Calculated properties

Task: estimate the transition-state theory on HSE06//r2SCAN+rVV10 with r2SCAN+rVV10's prefactor result for one lead atom adsorbed on a 1T-phase SnS2 monolayer (remark: the same calculation in r2SCAN+rVV10 missed its lab check on barriers; may depend on the cell and k-mesh).
Answer: k_hop per path along the easiest direction (T = 25 °C) 1800 s⁻¹, k_hop per path along the easiest direction (T = 100 °C) 120000 s⁻¹, k_hop per path along the easiest direction (T = 250 °C) 1.6e+07 s⁻¹ and k_hop per path along the easiest direction (T = 400 °C) 2.3e+08 s⁻¹

Q: What does transition-state theory on r2SCAN+rVV10 with PBEsol's prefactor give for a single Au atom adsorbed on Pd(100) (remark: this method missed its lab check on barriers; the slab's magnetism may be an artefact)?
A: The k_hop per path along the easiest direction (T = 25 °C) is 13 s⁻¹, the k_hop per path along the easiest direction (T = 100 °C) is 2300 s⁻¹, the k_hop per path along the easiest direction (T = 250 °C) is 860000 s⁻¹ and the k_hop per path along the easiest direction (T = 400 °C) is 2.3e+07 s⁻¹.

Task: estimate the transition-state theory on PBEsol with r2SCAN+rVV10's prefactor result for a single adatom of W on Ta(110) with one quarter of its top-layer sites taken by Zr (remark: not checked against measurements; the added element's arrangement is assumed).
Answer: k_hop per path along the easiest direction (T = 25 °C) 2.3e-15 s⁻¹, k_hop per path along the easiest direction (T = 100 °C) 6.6e-10 s⁻¹, k_hop per path along the easiest direction (T = 250 °C) 0.0011 s⁻¹ and k_hop per path along the easiest direction (T = 400 °C) 3.0 s⁻¹

Task: estimate the transition-state theory on rev-vdW-DF2 with r2SCAN+rVV10's prefactor result for a single Y atom adsorbed on clean TiN(100) (remark: the same calculation in r2SCAN+rVV10 missed its lab check on barriers; the program warned about an electronic state; only a scale, as the barrier is under 3 kT).
Answer: k_hop per path along the easiest direction (T = 100 °C) 9e+10 s⁻¹, k_hop per path along the easiest direction (T = 250 °C) 1.9e+11 s⁻¹ and k_hop per path along the easiest direction (T = 400 °C) 2.9e+11 s⁻¹

Task: estimate the transition-state theory on r2SCAN+rVV10 with rev-vdW-DF2's prefactor result for a single Na adatom on bare β-Mo2N(001) (remark: this method missed its lab check on barriers; the slab's magnetism may be an artefact; only a scale, as the barrier is under 3 kT).
Answer: k_hop per path along the easiest direction (T = 400 °C) 1.9e+11 s⁻¹

Q: What does transition-state theory on r2SCAN+rVV10 give for a single Mn adatom on graphene under 1.5% of biaxial tension (remark: this method missed its lab check on barriers)?
A: The k_hop per path along the easiest direction (T = 25 °C) is 2.6e+10 s⁻¹ and the k_hop per path along the easiest direction (T = 100 °C) is 7e+10 s⁻¹.

Task: estimate the transition-state theory on PBEsol result for a single Os atom adsorbed on Ru(10-10) (remark: the same calculation in r2SCAN+rVV10 missed its lab check on barriers; functionals disagree on its spin).
Answer: k_hop per path along the easiest direction (T = 25 °C) 150 s⁻¹, k_hop per path along the easiest direction (T = 100 °C) 18000 s⁻¹, k_hop per path along the easiest direction (T = 250 °C) 4e+06 s⁻¹ and k_hop per path along the easiest direction (T = 400 °C) 8.1e+07 s⁻¹

Q: What does transition-state theory on PBEsol with r2SCAN+rVV10's prefactor give for a single Ti adatom on Au(111) under 1.5% of biaxial tension (remark: not checked against measurements)?
A: The k_hop per path along the easiest direction (T = 25 °C) is 5.2e+10 s⁻¹ and the k_hop per path along the easiest direction (T = 100 °C) is 1.2e+11 s⁻¹.

Q: What does transition-state theory on HSE06//r2SCAN+rVV10 with r2SCAN+rVV10's prefactor give for a single Fe adatom on bare MgO(100) (remark: the same calculation in r2SCAN+rVV10 missed its lab check on barriers)?
A: The k_hop per path along the easiest direction (T = 25 °C) is 0.013 s⁻¹, the k_hop per path along the easiest direction (T = 100 °C) is 9.2 s⁻¹, the k_hop per path along the easiest direction (T = 250 °C) is 16000 s⁻¹ and the k_hop per path along the easiest direction (T = 400 °C) is 1e+06 s⁻¹.

Task: estimate the transition-state theory on PBEsol result for a single adatom of Mo on Al(111) with one quarter of its top-layer sites taken by In (remark: not checked against measurements; a lower route may have been missed; a lower site may have been missed; the adatom is metastable, as it's lower once it enters or rearranges the surface; functionals disagree on its spin; the added element's arrangement is assumed; the prefactor is assumed, and may be tenfold off).
Answer: k_hop per path along the easiest direction (T = 25 °C) 15 s⁻¹, k_hop per path along the easiest direction (T = 100 °C) 4100 s⁻¹, k_hop per path along the easiest direction (T = 250 °C) 2.6e+06 s⁻¹ and k_hop per path along the easiest direction (T = 400 °C) 1e+08 s⁻¹

Q: What does transition-state theory on RPBE with r2SCAN+rVV10's prefactor give for a single Bi atom adsorbed on Os(0001) (remark: the same calculation in r2SCAN+rVV10 missed its lab check on barriers; only a scale, as the barrier is under 3 kT)?
A: The k_hop per path along the easiest direction (T = 250 °C) is 6e+10 s⁻¹ and the k_hop per path along the easiest direction (T = 400 °C) is 1.2e+11 s⁻¹.

Task: estimate the transition-state theory on r2SCAN+rVV10 with PBEsol's prefactor result for one Ag atom adsorbed on the Rh(111) slab with an applied equibiaxial tensile strain of 1.5% (remark: not checked against measurements; the slab's magnetism may be an artefact; only a scale, as the barrier is under 3 kT).
Answer: k_hop per path along the easiest direction (T = 100 °C) 8e+10 s⁻¹, k_hop per path along the easiest direction (T = 250 °C) 1.8e+11 s⁻¹ and k_hop per path along the easiest direction (T = 400 °C) 2.8e+11 s⁻¹

Task: estimate the transition-state theory on PBEsol with r2SCAN+rVV10's prefactor result for one gold atom adsorbed on a 1T-phase PtS2 monolayer (remark: the same calculation in r2SCAN+rVV10 missed its lab check on barriers).
Answer: k_hop per path along the easiest direction (T = 25 °C) 4.6e+07 s⁻¹, k_hop per path along the easiest direction (T = 100 °C) 3.3e+08 s⁻¹, k_hop per path along the easiest direction (T = 250 °C) 3.1e+09 s⁻¹ and k_hop per path along the easiest direction (T = 400 °C) 1.1e+10 s⁻¹

Q: What does transition-state theory on RPBE with r2SCAN+rVV10's prefactor give for a single Mn adatom on Cu(110) under 3% of biaxial compression (remark: not checked against measurements)?
A: The k_hop per path along the easiest direction (T = 25 °C) is 7.8e+09 s⁻¹, the k_hop per path along the easiest direction (T = 100 °C) is 2.4e+10 s⁻¹ and the k_hop per path along the easiest direction (T = 250 °C) is 8.6e+10 s⁻¹.

Q: What does transition-state theory on r2SCAN+rVV10 give for a single Fe adatom on monolayer 1T-ZrS2 (remark: this method missed its lab check on barriers; may depend on the cell and k-mesh; assumes that the spin changes freely along the path)?
A: The k_hop per path along the easiest direction (T = 25 °C) is 7.8e-08 s⁻¹, the k_hop per path along the easiest direction (T = 100 °C) is 0.00077 s⁻¹, the k_hop per path along the easiest direction (T = 250 °C) is 28 s⁻¹ and the k_hop per path along the easiest direction (T = 400 °C) is 9200 s⁻¹.

Q: What does transition-state theory on r2SCAN+rVV10 with RPBE's prefactor give for a single Mn adatom on Ni(111) under 1.5% of biaxial compression (remark: not checked against measurements; only a scale, as the barrier is under 3 kT)?
A: The k_hop per path along the easiest direction (T = 25 °C) is 1.3e+11 s⁻¹, the k_hop per path along the easiest direction (T = 100 °C) is 2.1e+11 s⁻¹, the k_hop per path along the easiest direction (T = 250 °C) is 3.9e+11 s⁻¹ and the k_hop per path along the easiest direction (T = 400 °C) is 5.4e+11 s⁻¹.

Q: What does transition-state theory on rev-vdW-DF2 give for a single Na atom adsorbed on clean RuAl(110) (remark: the same calculation in r2SCAN+rVV10 missed its lab check on barriers; the prefactor is assumed, and may be tenfold off; only a scale, as the barrier is under 3 kT)?
A: The k_hop per path along the easiest direction (T = 100 °C) is 1.4e+11 s⁻¹, the k_hop per path along the easiest direction (T = 250 °C) is 2.9e+11 s⁻¹ and the k_hop per path along the easiest direction (T = 400 °C) is 4.4e+11 s⁻¹.

Task: estimate the transition-state theory on PBEsol result for an adsorbed Bi monomer on fully F-capped Si(111) (one F per topmost Si) (remark: the same calculation in r2SCAN+rVV10 missed its lab check on barriers; the adatom is metastable, as it's lower once it enters or rearranges the surface; an idealized termination; the prefactor is assumed, and may be tenfold off; only a scale, as the barrier is under 3 kT).
Answer: k_hop per path along the easiest direction (T = 25 °C) 5.3e+12 s⁻¹, k_hop per path along the easiest direction (T = 100 °C) 6.9e+12 s⁻¹, k_hop per path along the easiest direction (T = 250 °C) 1e+13 s⁻¹ and k_hop per path along the easiest direction (T = 400 °C) 1.3e+13 s⁻¹

Task: estimate the transition-state theory on r2SCAN+rVV10 result for a single F adatom on bare wurtzite ZnO(10-10) (remark: this method missed its lab check on barriers; may depend on the cell and k-mesh).
Answer: k_hop per path along the easiest direction (T = 25 °C) 1.5e+06 s⁻¹, k_hop per path along the easiest direction (T = 100 °C) 3.5e+07 s⁻¹, k_hop per path along the easiest direction (T = 250 °C) 1.2e+09 s⁻¹ and k_hop per path along the easiest direction (T = 400 °C) 8.8e+09 s⁻¹

Task: estimate the transition-state theory on PBEsol with r2SCAN+rVV10's prefactor result for Nb_1 on monolayer MoSe2 (remark: the same calculation in r2SCAN+rVV10 missed its lab check on barriers; a closer site of lower spin may have been missed).
Answer: k_hop per path along the easiest direction (T = 25 °C) 1.2 s⁻¹, k_hop per path along the easiest direction (T = 100 °C) 430 s⁻¹, k_hop per path along the easiest direction (T = 250 °C) 360000 s⁻¹ and k_hop per path along the easiest direction (T = 400 °C) 1.5e+07 s⁻¹

Task: estimate the transition-state theory on r2SCAN+rVV10 result for Al_1 on monolayer WSe2 (remark: this method missed its lab check on barriers; the program warned about an electronic state; only a scale, as the barrier is under 3 kT).
Answer: k_hop per path along the easiest direction (T = 400 °C) 2.1e+11 s⁻¹

Task: estimate the transition-state theory on r2SCAN+rVV10 result for one Al atom adsorbed on the Ir(111) slab with an applied equibiaxial tensile strain of 1.5% (remark: not checked against measurements; the program warned about an electronic state).
Answer: k_hop per path along the easiest direction (T = 25 °C) 2.6e+07 s⁻¹, k_hop per path along the easiest direction (T = 100 °C) 3e+08 s⁻¹, k_hop per path along the easiest direction (T = 250 °C) 4.9e+09 s⁻¹ and k_hop per path along the easiest direction (T = 400 °C) 2.3e+10 s⁻¹

Task: estimate the transition-state theory on HSE06//r2SCAN+rVV10 with r2SCAN+rVV10's prefactor result for Bi_1 on monolayer MoTe2 (remark: the same calculation in r2SCAN+rVV10 missed its lab check on barriers; only a scale, as the barrier is under 3 kT).
Answer: k_hop per path along the easiest direction (T = 25 °C) 2.2e+11 s⁻¹, k_hop per path along the easiest direction (T = 100 °C) 2.7e+11 s⁻¹, k_hop per path along the easiest direction (T = 250 °C) 3.5e+11 s⁻¹ and k_hop per path along the easiest direction (T = 400 °C) 4e+11 s⁻¹

Q: What does transition-state theory on r2SCAN+rVV10 with RPBE's prefactor give for a single Re atom adsorbed on Co(0001) (remark: this method missed its lab check on barriers)?
A: The k_hop per path along the easiest direction (T = 25 °C) is 1e+10 s⁻¹, the k_hop per path along the easiest direction (T = 100 °C) is 3.2e+10 s⁻¹ and the k_hop per path along the easiest direction (T = 250 °C) is 1.2e+11 s⁻¹.